Calculated properties

MnCO3 (manganous carbonate) (P2/c), neutral vacant C site (Va_C), 40-atom simulation cell; HSE06 (remark: not the ground state); computed widest band gap in the vicinity of the Fermi level 1.111 eV; computed HOMO-LUMO gap 0.175 eV; net spin magnetisation per cell 36 μ_B; max. atomic spin moment ms 4.495 μ_B
SrCa2Cu9(100) surface (C2/m), 8.4 Å slab; HSE06 (remark: doubtful: it includes the strain energy of another functional's geometry); surface energy per unit area 0.80 J/m²
W2Mo2Se5Te3 (Pm); DD-RSH-CAM; computed widest band gap in the vicinity of the Fermi level 1.282 eV; computed HOMO-LUMO gap 1.282 eV
Ge3Bi2Te6 (Cm); r2SCAN+rVV10; DOS within ~0.4 eV of EF 0.260 states/eV per atom
Ir2Ni, (001) surface slab, approximately 12 Å thick, {110} in cubic notation, with palladium replacing the outermost iridium; mBEEF; DOS within ~0.2 eV of EF 1.194 states/eV per atom
NiPS(010) surface (Pca2_1), 11.0 Å slab; r2SCAN+rVV10; surface energy per unit area 0.53 J/m²
Ti3TaCoAl5(110) surface (P4mm), 7.9 Å slab; r2SCAN+rVV10; net spin moment 0.28 μB/atom
Hf4CN3(110) surface (P4/mmm), 6.8 Å slab; r2SCAN; mean NN distance 2.205 Å; slab thickness between the outermost nuclei 4.802 Å; shortest interatomic distance 2.130 Å